{"formula": "cubic InP (indium phosphide)", "sg": "F4̄3m", "case": "in biaxial tension in (110), equal strains in the plane, free along its normal", "xc": "r2SCAN", "interatomic distance of the most elongated In-P neighbor pair at 10% applied biaxial strain [Å]": 2.771, "interatomic distance of the most elongated In-P neighbor pair at 12% applied biaxial strain [Å]": 2.826, "interatomic distance of the most elongated In-P neighbor pair at 14% applied biaxial strain [Å]": 2.885, "interatomic distance of the most elongated In-P neighbor pair at 16% applied biaxial strain [Å]": 2.948, "interatomic distance of the most elongated In-P neighbor pair at 18% applied biaxial strain [Å]": 3.016, "interatomic distance of the most elongated In-P neighbor pair at 20% applied biaxial strain [Å]": 3.088}